Calculated properties

Crystal & Space group & System & Functional & Computed electronic band gap [eV] & observed \\
\hline
α-quartz GeO$_{2}$(0001) surface & - & slab thickness = 11.2 Å & PBE & 3.24 & bulk GeO2 (hexagonal, quartz type, P3121): band gap 6.6 eV \\
Cd2SSe & Pmn21 & (100) surface, 6.3 Å film & r2SCAN & 2.01 & - \\
ZrOS & P213 & (001) surface, 5.6 Å film & HSE06@PBE & 3.49 & - \\
Cu$_{2}$ICl & P$\bar{4}$m2 & - & SCAN & 1.13 & - \\